Computed values

Calculations on Ag3Tl3Te5Se (Cm) with LDA (remark: doubtful: it includes the strain energy of another functional's geometry) yield an E$_{mix}$ (ref. AgTlSe$_2$ and AgTlTe$_2$, both R$\bar{3}$m) of 3.193 meV atom⁻¹.